Simulation summary

Q: What does BLYP give for monoclinic ordered Na0.5Li0.5Ta0.5Nb0.5O3 (C2)?
A: The formation energy from the elements is -2.8 eV/atom.

Task: estimate the LDA result for the (001) surface plane of cubic Pt (Fm-3m) (film thickness 7.9 Å).
Answer: DOS near E_F (about ±0.2 eV) 1.910 states/eV per atom

Q: What does SCC-DFTB (tight binding) give for the (111) surface plane of fcc Ag (film thickness 18.7 Å)?
A: The DOS near E_F (about ±0.2 eV) is 0.333 states/eV per atom.

Task: estimate the SevenNet-0 (machine-learned potential) result for rhombohedral ordered Si0.5Ge0.5 (R-3m).
Answer: volume per atom 22 Å³/atom

Q: What does MACE-MPA-0 (machine-learned potential) give for selenium-site bromine (site 2 of 3) in rhombohedral ordered Mg0.5Hg0.5Te0.25Se0.75 (R3m) (sublattice concentration 1/12)?
A: The energy of substitution is -0.3 eV.

Task: estimate the PBEsol result for a 2D form of 1T-PtSe2 (3-layer).
Answer: work function Φ 4.7 eV

Task: estimate the vdW-DF-cx result for a 2D form of O1-CoO2 (P-3m1) (thickness 1 layer).
Answer: cleavage energy 0.5 J/m^2

Task: estimate the r²SCAN result for the (11-20) surface plane of rhombohedral ordered Sc0.5In0.5N (R-3m) (film thickness 4.9 Å).
Answer: mean nearest-neighbor separation 2.186 Å, extent of the slab's atomic coordinates along the surface normal 3.276 Å and shortest interatomic contact 2.088 Å

Task: estimate the PBEsol result for the neutral hydrogen vacancy (site 2 of 2) in triclinic NaH2As3O9 (P-1) (calculated in a cell of 30 atoms).
Answer: computed largest gap near E_F 2.664 eV and computed HOMO-LUMO energy gap ΔE_HL 0.097 eV

Experiment gives InN (P63mc) an electron affinity of 5.7 eV.
Q: What does PBEsol give for the (11-20) surface plane of wurtzite InN (P6_3mc) (film thickness 3.5 Å)?
A: The electron affinity χ is 4.4 eV.

Q: What does PBE+D3(BJ) give for rhombohedral BiSbTe3 (R3m)?
A: The volume per atom is 32 Å³/atom.

Q: What does r²SCAN give for Heusler LiNi2Sn?
A: The DOS near E_F (about ±0.2 eV) is 0.597 states/eV per atom and the ⟨v_F⟩ is 5.468 10⁵ m/s.

Q: What does PBEsol give for the (010) surface plane of orthorhombic NiAuSn8 (C222) (film thickness 22.8 Å)?
A: The work function Φ is 4.0 eV.

Task: estimate the PBE+rVV10L result for a slab model of the (111) surface of Co (slab thickness of about 8 Å).
Answer: work function Φ 5.0 eV

Q: What does PBEsol give for the (111) surface plane of fluorite-type CoSi2 (film thickness 6.1 Å)?
A: The mean nearest-neighbor separation is 2.273 Å, the extent of the slab's atomic coordinates along the surface normal is 4.411 Å and the shortest interatomic contact is 2.267 Å.

Task: estimate the PBEsol result for the (010) surface of AgCu4Al5 (Cm) (4.1 Å film) (remark: doubtful).
Answer: DOS near E_F (about ±0.2 eV) 0.397 states/eV per atom

Q: What does PBEsol give for sulfur-site phosphorus in trigonal ordered WS0.5Se0.5Te (P3m1) (sublattice concentration 1/4) (remark: doubtful: the moment doesn't fit the electron count, so bands are partly filled on this k-mesh)?
A: The net spin magnetisation per cell is 0.541 μ_B and the largest atomic spin magnetic moment is 0.153 μ_B.

Task: estimate the PBEsol result for the (010) surface of Si2As2O (Cmc21) (12.6 Å film).
Answer: ionization potential 5.0 eV

Q: What does r²SCAN+rVV10 give for LaPtGe (I41md)?
A: The DOS near E_F (about ±0.2 eV) is 0.566 states/eV per atom.

Q: What does r²SCAN give for tetragonal ordered Hf0.5Zr0.5GeO4 (I-4) (remark: doubtful)?
A: The hole effective mass m_h* harmonically averaged over directions is 1.443 m₀.

Task: estimate the PBEsol result for the (0001) surface of ScSn3 (P63/mmc) (5.6 Å film).
Answer: computed E_gap 0.0 eV

Q: What does MACE-MPA-0 (machine-learned potential) give for InAlO3 (R3m)?
A: The G_H is 83.66 GPa, the VRH Young's modulus is 217.1 GPa, the elastic constant C11 is 273.9 GPa, the elastic constant C12 is 142.8 GPa, the elastic constant C13 is 116.7 GPa and the elastic constant C33 is 305.4 GPa.

Q: What does PET-MAD-S 1.6+D3(BJ) (machine-learned potential) give for CuPt-ordered In0.5Ga0.5Sb (R3m)?
A: The volume per atom is 31 Å³/atom.

Task: estimate the LDA result for the (010) surface of NbMn (Cmmm) (8.9 Å film).
Answer: magnetic moment 0.3 μ_B/atom